{"formula": "hexagonal La2O3", "case": "substitutional bismuth on the lanthanum site, charge +1, spin 1/2, about C3v symmetry, nucleus: La with 7 O at 2.37 to 2.77 Å, 4.67 Å from the atom with the most spin, mean of 3 alike", "xc": "HSE06 hybrid DFT", "remark": "this charge is never the stable one; the isotropic part lacks core polarization", "principal ¹³⁹La hyperfine coupling of smallest magnitude [MHz]": 10.5, "intermediate-magnitude principal value of the HFC tensor A(¹³⁹La) [MHz]": 10.5, "principal ¹³⁹La hyperfine coupling of largest magnitude [MHz]": 11.9}